Formula	Space group	System	Method	Remark	Result
AuInSn	P42/mmc	-	r2SCAN-L	-	density of electronic states g(E) within roughly 0.4 eV on either side of the Fermi level 0.368 states/eV per atom
UO2	Fm-3m	neutral U vacancy, 24-atom cell	r2SCAN	doubtful	density of electronic states g(E) within roughly 0.4 eV on either side of the Fermi level 0.470 states/eV per atom; spin polarization near the Fermi level 99.58 %
C3Hf2NTa2	Pmmm	neutral vacant tantalum site (Va_Ta), 32-atom supercell	r2SCAN	-	density of electronic states g(E) within roughly 0.4 eV on either side of the Fermi level 0.206 states/eV per atom
AlCo4Ga2Mn	P4/mmm	-	PBEsol	-	density of electronic states g(E) within roughly 0.4 eV on either side of the Fermi level 0.630 states/eV per atom; spin polarization near the Fermi level 47.33 %; maximum site-projected spin moment 2.817 μ_B; mixing energy relative to Co2MnGa and Co2AlGa in the Fm-3m structure 13.25 meV/atom
Au5BiCu	P4/mmm	germanium substitutional on bismuth (Ge_Bi), substituted fraction x = 1/4	MS-PBEl	-	density of electronic states g(E) within roughly 0.4 eV on either side of the Fermi level 0.356 states/eV per atom
In10Sn4Bi	I4/m	neutral Sn vacancy, 30-atom cell	HSE06	doubtful	density of electronic states g(E) within roughly 0.4 eV on either side of the Fermi level 0.331 states/eV per atom
Mo2S8WZr	P3m1	iron substitutional on molybdenum (Fe_Mo) (site 2 of 2), substituted fraction x = 1/8	r2SCAN+rVV10	-	density of electronic states g(E) within roughly 0.4 eV on either side of the Fermi level 0.197 states/eV per atom; spin polarization near the Fermi level 31.65 %; net spin magnetisation per cell 2.126 μ_B; maximum site-projected spin moment 2.681 μ_B
Ga2LaRu2	I4/mmm	palladium substitutional on ruthenium (Pd_Ru), substituted fraction x = 1/10	r2SCAN+D3(BJ)-ATM	-	density of electronic states g(E) within roughly 0.4 eV on either side of the Fermi level 0.608 states/eV per atom